Calculated properties

r2SCAN+rVV10 run on Ga0.244In0.756As in F-43m, random-alloy phase finished: cell volume per atom = 27 Å3/atom
DFT-r2SCAN run on Er1 P1 S1(001) slab in Pnma, 2 S termination above Er finished: surface energy σ = 0.5 J/m2
DFT-r2SCAN run on As1 Ga1, Cu on the Ga site next to Sn on the Ga site finished: (0/−1) charge transition level above the VBM = 0.20 eV
r2SCAN+rVV10 run on Y2MnSe4 in Fd-3m, (100) surface, ending in half a plane of Mn over Y2Se4, from the bulk band edges finished: valence band maximum below the vacuum level = 5.6 eV
r2SCAN+rVV10 with HSE06 band edges run on 4H-GaSe, F on the Se site, position 2a, x/a = 0, y/b = 0, z/c = 0.36 finished: N_unpaired (q = +1) = 0.00, N_unpaired (q = 0) = 1, N_unpaired (q = -1) = 0.00
DFT-r2SCAN run on In2AlN3 in Cmc21, neutral In vacancy, In-rich finished: formation energy = 6.3 eV
DFT-HSE06 run on monoclinic HfO2 in P21/c, N on O's site next to interstitial H finished: binding energy of the complex (isolated defects minus complex) for N_O^{•} + H_i^{•} → (N_O-H_i)^{••} = 0.76 eV, binding energy of the complex (isolated defects minus complex) for N_O′ + H_i^{•} → (N_O-H_i)^{×} = 0.93 eV, binding energy of the complex (isolated defects minus complex) for N_O′ + H_i′ → (N_O-H_i)′′ = -0.11 eV
DFT-r2SCAN run on Ge2 Hf3 in P4/mbm, isolated Ag solute atom (remark: it replaces Hf; with a chemical potential of -0.72 eV for the replaced atom) finished: heat of solution ΔH_sol from the pure element = 0.97 eV
r2SCAN+rVV10 with HSE06 band edges run on Er2MgSe4 spinel, Er-on-Mg antisite defect, under the most favorable growth conditions for the defect finished: formation energy at the VBM for charge state +1 = -1.24 eV, formation energy at the VBM for charge state 0 = 0.91 eV
DFT-r2SCAN run on In5 Mg1 Y6(100) slab in Cmmm, In5 Mg1 Y6 termination above In5 Mg1 Y6 finished: work function = 3.6 eV
DFT-r2SCAN run on Cu1 O1 Ti3(001) slab in Cmcm, TiCu termination above Ti finished: work function = 4.0 eV
r2SCAN with HSE06 band edges run on LiNbO2 in P63/mmc, F on O's site (remark: further charges may be stable) finished: N_unpaired (q = +1) = 0.00, N_unpaired (q = 0) = 1, N_unpaired (q = -1) = 0.00